At the r2SCAN+rVV10 level, CsPS2Se2Sr in Pnma shows a density of 3.95 g/cm³, an energy above competing phases of 16 meV/atom and a cohesive energy of 3.85 eV/atom.